Computed values

Q: What does HSEsol give for hexagonal trisodium phosphide?
A: The theoretical energy band gap is 1.10 eV.

Q: What does hybrid DFT (HSE06) give for monoclinic OSb2Se2 [C2/m, no. 12]?
A: The theoretical energy band gap is 1.22 eV.

Task: estimate the DFT (r2SCAN) result for NaAgOs2O6 [P2/c].
Answer: theoretical energy band gap 0.48 eV

Task: estimate the r2SCANh result for tetragonal HgK2O4Si [I-4, no. 82].
Answer: theoretical energy band gap 3.07 eV

Q: What does r2SCAN+rVV10 give for Cs4Au2O [I4/mmm]?
A: The theoretical energy band gap is 0.44 eV.

Q: What does hybrid DFT (HSE06) give for hexagonal BaMgSi [P-62m, no. 189]?
A: The theoretical energy band gap is 0.00 eV.

Q: What does hybrid DFT (HSE06) give for rhombohedral CrO3Sb [R-3, no. 148]?
A: The theoretical energy band gap is 3.83 eV.

Q: What does DFT (r2SCAN) give for MgAl2O4 [Cmcm]?
A: The theoretical energy band gap is 6.17 eV.

Q: What does hybrid DFT (HSE06) give for monoclinic Ag2K2SiTe4 [P2/c, no. 13]?
A: The theoretical energy band gap is 1.91 eV.

Q: What does hybrid DFT (HSE06) give for monoclinic Ge4O5Se6Sr3 [Cm, no. 8]?
A: The theoretical energy band gap is 3.33 eV.

Task: estimate the r2SCAN+rVV10 result for Li4Ag2Al [Cmmm].
Answer: theoretical energy band gap 0.00 eV

Task: estimate the hybrid DFT (HSE06) result for trigonal potassium hexafluoroplumbate(IV) [P-3m1, no. 164].
Answer: theoretical energy band gap 5.52 eV